Computed values

Crystal, System, Theory, Remark, C_Q(⁷¹Ga) [MHz], Quadrupole asymmetry parameter η
"amorphous mixed oxide of indium, gallium and zinc in the atomic proportions 10:1:1", "Ga atom (bonded to 4 O at 1.81 to 1.87 Å), sample 5, generated by quenching, no defect introduced", r2SCAN, such values missed their lab check; a learned potential made the glass, -8.8, 0.77